{"formula": "aqueous cleavage of the Si-Ge bond of Si(OSiH3)3-GeH3 (a cluster model of SiGe under its native oxide) by HF", "case": "3 further explicit waters, etchant at 1 mol/L, associative path", "xc": "r²SCAN-D4/SMD//B3LYP-D4", "remark": "this method missed its lab check; a structure keeps a stray imaginary mode", "Gibbs energy of the second intermediate relative to the separated reactants (with the bond broken and a new group on the center, 25 °C) [kJ/mol]": 33.1}
{"formula": "amorphous Pd₇₈Cu₆Si₁₆ with one palladium atom removed", "case": "mean over sites", "xc": "PBEsol on r²SCAN geometries", "remark": "not checked against measurements; a learned potential made the glass; sites were chosen for an easy hop of the host's atom", "formation energy (against bulk Pd) [eV]": 1.26}
{"formula": "CH₃OH* dissociation into CH₃* and OH* on Rh(111) with 9.9 preadsorbed CO per nm²", "case": "1.01 nm² cell", "xc": "RPBE//rev-vdW-DF2", "remark": "the barrier may be too high, as the path starts above the reactants' lowest state; the reactant is unbound in this method, so this means little", "activation barrier from the adsorbed reactant [eV]": 2.33}
{"formula": "Si₄₀O₄₀N₁₈C₁₀H₁₄ model of amorphous SiOCN with 11 at.% hydrogen", "case": "one CH4 molecule, at one cell's bottleneck, in a ring of 9 Si, 2 C, 4 N and 3 O atoms, centred 1.66 Å from the nearest atom of the undisturbed glass, closest contact H to H 1.79 Å", "xc": "PBE0-D3(BJ) on r²SCAN+rVV10 geometries", "remark": "not checked against measurements; the glass is a bond-switching model", "barrier to permeation (highest point of the easiest path through the glass, relative to the free gas) [eV]": 1.36, "barrier to diffusion (highest point of the easiest path through the glass, relative to the lowest site) [eV]": 1.75}
{"formula": "single Mo atom bound to the Si-terminated tetragonal MoSi₂(112) slab already carrying 14.5 O adatoms per nm²", "case": "1.24 nm² cell", "xc": "RPBE//rev-vdW-DF2", "remark": "the same calculation in rev-vdW-DF2 missed its lab check on clean surfaces; the surface itself rearranges; the layer rearranges into a higher form than its reference, and a lower one may exist; the layer has a lower arrangement that the search missed; may include a further rebuilding of the surface", "formation energy (against Mo(s)) [eV]": 0.55, "change in adsorption energy from the clean surface (positive if weaker) [eV]": 0.07}
{"formula": "La₃TiBi₅", "sg": "#193", "case": "r2SCAN structure", "xc": "r²SCAN+SOC + Boltzmann transport with a constant mean free path", "remark": "not checked against measurements; without dispersion, so weakly bound layers or chains may lie too far apart", "transverse orbital magnetoresistance Δρ/ρ (averaged over three axes, with field times mean free path at 100 T nm) [%]": 1.9, "transverse orbital magnetoresistance Δρ/ρ (averaged over three axes, with field times mean free path at 1000 T nm) [%]": 42, "longitudinal orbital magnetoresistance Δρ/ρ (averaged over three axes, with field times mean free path at 100 T nm) [%]": 1.2, "longitudinal orbital magnetoresistance Δρ/ρ (averaged over three axes, with field times mean free path at 1000 T nm) [%]": 19}
{"formula": "In₂O₃ (amorphous)", "case": "O atom (bonded to 3 In; to 4 In without the defect; 1.65 Å from the defect) at an O vacancy (charge +2; the missing O was bonded to 4 In; nearest metals In at 1.9 Å, In at 2.3 Å, In at 2.6 Å, In at 2.8 Å and In at 3.0 Å)", "xc": "LAK on r²SCAN geometries", "remark": "such values missed their lab check; a learned potential made the glass", "quadrupole coupling C_Q of ¹⁷O [MHz]": 3.04}
{"formula": "the reaction N2H4* + O* → NH2NH* + OH* on Ru(0001) precovered with 5.9 O per nm²", "case": "1.02 nm² cell", "xc": "r²SCAN+rVV10//rev-vdW-DF2", "remark": "the same calculation in rev-vdW-DF2 missed its lab check on clean surfaces' barriers; a lower minimum lies just before the saddle", "activation barrier from the separately adsorbed reactants [eV]": 0.30}
{"formula": "gas-phase dissociative electron attachment e⁻ + SnHMe2 → SnHMe + CH3⁻", "xc": "B2GP-PLYP-D3(BJ)//ωB97X-D3(BJ)", "remark": "not checked against measurements", "thermochemical threshold energy at 0 K [eV]": 1.69}
{"formula": "InP", "case": "point defect Cu_In, charge -2, no free-carrier scattering, 1e20 defects/cm³", "xc": "HSE06 (partly with r²SCAN force constants) + T-matrix and Boltzmann transport", "remark": "the same calculation in r2SCAN missed its lab check on dopants that give free carriers; the defect's scattering is probably a little low; the change in the bonds probably reaches beyond the atoms calculated", "lattice thermal conductivity at 200 K [W/(m K)]": 65.4, "lattice thermal conductivity at 400 K [W/(m K)]": 33.8, "lattice thermal conductivity at 600 K [W/(m K)]": 21.9}
{"formula": "amorphous Al₂O₃ surface with an OH density of 7.2 nm⁻²", "case": "reaction [C8H17S]* + MoCl5 → Cl* + [C8H17S]MoCl4 at a full inhibitor layer of 1-octanethiol (bound by OctSH + OH* → C8H17S* + H2O; 4.5 per nm²), less one molecule per cell,, 1.11 nm² cell, gas at 10 Pa", "xc": "transition-state theory on r²SCAN+rVV10", "remark": "not checked against measurements; from a constrained structure, not a true saddle; one patch of a glass that a learned potential made; the slab has a lower form; the true top may be higher; with estimated vibrations", "Arrhenius activation energy of the reaction from the adsorbed state (400 °C) [eV]": 0.73, "log10 of the prefactor of the reaction from the adsorbed state in s⁻¹ (400 °C)": 13.2, "log10 of the rate constant of the reaction from the adsorbed state in s⁻¹ (400 °C)": 7.8, "log10 of the reaction probability per collision (400 °C)": -2.0}
{"formula": "AlN", "case": "point defect Mo_Al, charge +3, no free-carrier scattering, 1e20 defects/cm³, averaged over directions", "xc": "r²SCAN + T-matrix and Boltzmann transport", "remark": "this method missed its lab check on dopants that give free carriers; the defect's scattering is probably a little low", "lattice thermal conductivity at 200 K [W/(m K)]": 174, "lattice thermal conductivity at 400 K [W/(m K)]": 96.3, "lattice thermal conductivity at 600 K [W/(m K)]": 71.0}
{"formula": "wurtzite Al0.75Sc0.25N with Ga on 25% of the cation sites", "case": "stress-free, one quasi-random Al24Sc12Ga12N48 cell", "xc": "DFT-r2SCAN", "static permittivity perpendicular to c (at fixed strain)": 9.55, "static permittivity along c (at fixed strain)": 12.04}
{"formula": "initially bare Pt(111), after adsorbing 5.0 Cl per nm²", "case": "0.80 nm² cell", "xc": "r²SCAN+rVV10", "remark": "from a provisional projection; r2SCAN+rVV10's magnetism here may be an artefact", "mean Cl-Pt ICOHP (added Cl bonded to 2 Pt) [eV]": -2.09, "mean Cl-Pt bond order ICOBI (added Cl bonded to 2 Pt)": 0.31}
{"formula": "PtSi", "sg": "Pnma", "case": "randomly placed Si atoms on Pt sites, 12.0 per 100 lattice sites, or 24% of the Pt sites", "xc": "DFT-PBEsol", "remark": "the perfect host distorts too; the lattice partly rebuilt itself on relaxing; a cell changed shape, which a film might not allow; not fully relaxed", "typical distance from Pt to the nearest Pt [Å]": 2.81, "typical distance from Pt to the nearest Si [Å]": 2.41, "typical distance from Si to the nearest Si [Å]": 2.41}
{"formula": "gaseous Co(C8H5F3NO)3 (C8H5F3NO has SMILES [O-]C(=Cc1ccccn1)C(F)(F)F)", "case": "from the crystal with space group P21/c, 4 formula units per primitive cell", "xc": "rev-vdW-DF2", "dipole moment [D]": 8.26, "mean Co-O bond length [Å]": 1.891, "mean Co-N bond length [Å]": 1.949}
{"formula": "gas-phase reaction between AlH(CH₃)₂ and SiCl₂ yielding the insertion product Al(SiHCl₂)(CH₃)₂", "xc": "ωB97X-D3(BJ)", "Al-H distance (reacting bond in the first reactant) [Å]": 1.59, "Al-H Mayer bond order (reacting bond in the first reactant)": 0.94, "Hirshfeld charge on the Al in the first reactant [e]": 0.55}
{"formula": "CaRu₂Ge₂", "sg": "#139", "case": "r2SCAN structure", "xc": "r²SCAN+SOC + Boltzmann transport with a constant mean free path", "remark": "the same calculation in r2SCAN missed its lab check; so anisotropic that a polycrystal's value can lie far from the mean", "ordinary weak-field Hall coefficient at 295 K (negative if electron-like) (field along a) [×10⁻¹⁰ m³/C]": -12.9, "ordinary weak-field Hall coefficient at 295 K (negative if electron-like) (field along c) [×10⁻¹⁰ m³/C]": 1.99, "ordinary weak-field Hall coefficient at 295 K (negative if electron-like) (averaged over directions) [×10⁻¹⁰ m³/C]": -7.93}
{"formula": "an extra Li atom in densified amorphous SiO2", "case": "charge +1, mean over cells", "xc": "DFT-r2SCAN", "remark": "the glass is a bond-switching model", "Bader charge of Li (at the start of migration) [e]": 0.91, "net spin moment (at the start of migration) [μB]": 0, "distance from Li to its nearest atom (at the start of migration) [Å]": 1.93, "strain energy of the glass (at the start of migration) [eV]": 0.52}
{"formula": "zinc-blende GeSi", "case": "point defect C_Si, ordered model, neutral", "xc": "DFT-PBEsol", "on-site force constant of C (in any direction) [eV/Å²]": 12.1}
{"formula": "SiF₂(NCO)⁻ + F dissociation channel of electron attachment to an isolated SiF₃(NCO) molecule", "xc": "B2GP-PLYP-D3(BJ)//ωB97X-D3(BJ)", "remark": "not checked against measurements", "thermochemical threshold energy at 0 K [eV]": 4.44}
{"formula": "a-InGaZnO₄ at a low density of 5.53 g/cm³", "case": "O atom (bonded to 1 Ga and 3 Zn; 3.64 Å from the defect) at an O vacancy (charge 0; the missing O was bonded to 1 Ga and 2 Zn; nearest metals Zn at 1.7 Å, Ga at 1.9 Å, Zn at 2.5 Å, Zn at 3.3 Å and Ga at 3.8 Å)", "xc": "DFT-r2SCAN", "remark": "such values missed their lab check; a learned potential made the glass; it may ionize in a larger cell", "quadrupole coupling C_Q of ¹⁷O [MHz]": 2.08, "field-gradient asymmetry η": 0.62}
{"formula": "gaseous BCl3(NCMe)⁻", "case": "doublet, anion of: (acetonitrile)trichloroboron", "xc": "ωB97X-D3(BJ)", "zero-point energy [eV]": 1.464}
{"formula": "bare C54-TiSi2(001)", "case": "surface Si atom (bonded to Si and 4 Ti, and to Al of the adsorbate; 0.2 Å below the adsorbate-free surface's top heavy atom) beside reacted AlMe2Cl (inserted into a surface bond), coverage 0.64 per nm²", "xc": "r²SCAN on r²SCAN+rVV10 geometries", "remark": "the thin slab distorts; the surface is metastable, as it has a lower form; other products may be lower", "Bader charge of Si (ground state) [e]": -0.92, "Bader charge of Si (with the core hole, counting its charge) [e]": -1.42}